Computed values

Compound & Symmetry & System & Functional & Result \\
\hline
Mn2Rh3Ge & - & (010) film, about 13 Å thick (on the ordered crystal's own axes), with Fe for the outermost Mn & DFT-HSE06 & calculated E$_{gap}$ 0.00 eV \\
monoclinic Ca$_4$H$_3$F$_5$ & Pm & - & SevenNet-l3i5+D3(BJ) (machine-learned potential) & shear sound speed (polycrystalline) 2.994 km s⁻¹; elastic-constant Debye temperature T$_D$ 437.5 K \\
CsKPdH2 & I4mm & (110) surface, 9.0 Å film & TPSS & E$_{vac}$ − E$_{CBM}$ 1.51 eV \\
monoclinic BaLiBO$_3$ & P2$_1$/c & zinc at the boron position, Zn doping level: 12.5% & DFT-HSE06 & a-axis length 6.576 Å; cell parameter along the b axis 7.176 Å; unit-cell parameter c 7.496 Å; avg. dopant–NN distance (3 neighbors) 1.794 Å; relative change in volume per atom 2.780 % \\